Task: estimate the r2SCAN+D4+SOC result for a neutral missing strontium atom (v_Sr) in Sr2BiF2 (I4/mmm) (25-atom cell).
Answer: electronic DOS in a window of about ±0.4 eV centered on the Fermi energy 0.222 states/eV per atom

Q: What does hybrid DFT (HSE06) give for SrCaGeS4 (Fdd2)?
A: The formation energy from the elements is -1.49 eV atom⁻¹.

Q: What does HISS give for SrZnOTe (100) (Cmc2_1) (10.6 Å film)?
A: The electron affinity is 2.21 eV.

Q: What does DFT (r2SCAN) give for neutral nitrogen in an interstitial position (N_i) in Nb2MoRu (Fm-3m) (32-atom cell)?
A: The electronic DOS in a window of about ±0.4 eV centered on the Fermi energy is 0.458 states/eV per atom.

Task: estimate the DFT (LDA) result for KGaH2 (001) (Cmcm) (9.0 Å film).
Answer: electron affinity 2.14 eV

Q: What does DFT (r2SCAN) give for iodine on the tellurium site (I_Te) (site 3 of 5) in Pb4Sn2STe5 (P3m1) (1 in 20)?
A: The a is 4.538 Å, the lattice parameter c is 22.27 Å, the average bond length at the dopant site (6 nearest neighbors) is 3.424 Å and the change in average atomic volume is 0.528 %.

Task: estimate the DFT (r2SCAN) result for the (11-20) surface of CsScMnBr6 (P312) (3.4 Å film).
Answer: net magnetic moment μ 0.56 μB per atom

Task: estimate the DFT (PBEsol) result for the (010) surface of SnGeSeTe (R3m) (8.3 Å film).
Answer: calculated Eg 0.58 eV

Q: What does hybrid DFT (HSE06) give for BaZrAs2O8 (C2/m)?
A: The a is 8.759 Å, the length of lattice vector b is 5.591 Å, the lattice parameter c is 8.002 Å, the D_calc is 4.296 g/cm³, the mean NN distance is 1.801 Å and the mean bond length at the Ba site for 6-fold coordination is 2.822 Å.

Q: What does HSE06+D3 give for a sheet of Y2CI2 (P-3m1) (2 layers)?
A: The cleaving energy is 0.19 J/m2.

Task: estimate the mBEEF result for aluminum on the boron site (Al_B) in tetragonal Fe2B (I4/mcm) (1 in 8) (remark: doubtful: it includes the strain energy of another functional's geometry).
Answer: substitution energy 1.60 eV

Q: What does DFT (PBEsol) give for Ru3Co6Cu5 (P3m1) (remark: doubtful)?
A: The electronic DOS in a window of about ±0.4 eV centered on the Fermi energy is 0.945 states/eV per atom, the degree of spin polarisation around EF is -25.85 %, the shear modulus (VRH average) is 91.04 GPa, the E_VRH is 240.8 GPa, the elastic stiffness constant C11 is 377.5 GPa and the elastic stiffness constant C12 is 190.4 GPa.

Q: What does DFT (r2SCAN) give for a neutral zinc-on-magnesium antisite defect (Zn_Mg) (next to 3 Ir, 1 Mg and 12 Zn) in Mg3IrZn8 (P3m1) (36-atom cell)?
A: The electronic DOS in a window of about ±0.4 eV centered on the Fermi energy is 0.250 states/eV per atom.

Task: estimate the r2SCAN+SOC result for BaAg2SnS2Se2 (100) (C2) (4.1 Å film) (remark: doubtful: it includes the strain energy of another functional's geometry).
Answer: surface energy 0.33 J/m2

Task: estimate the DFT (PBEsol) result for YSc4AlN6 (P3m1).
Answer: formation energy from the elements -1.83 eV atom⁻¹

Task: estimate the hybrid DFT (HSE06) result for Co5Ni7B4 (P1) (remark: doubtful: it includes the strain energy of another functional's geometry).
Answer: enthalpy of mixing ΔH_mix from the I-42m end members Ni3B and Co3B -24.21 meV/atom